Computed values

| formula | system | functional | remark | cobalt 2p3/2 core-electron binding energy shift (ΔCEBE) from the same level in the substrate [eV] |
|---|---|---|---|---|
| Co(0001) (clean surface) | surface Co atom (bonded to H and 9 Co; level with the adsorbate-free surface's top heavy atom; one of 4 alike) beside reacted H2Se (split into Se (on Co) and 2 × H (on Co)), θ = 1.19 nm⁻² | RPBE ΔSCF on r²SCAN+rVV10 geometries | its lab check passed, but had no case like this; other products may be lower; about the mean of a spin-split line | -0.12 |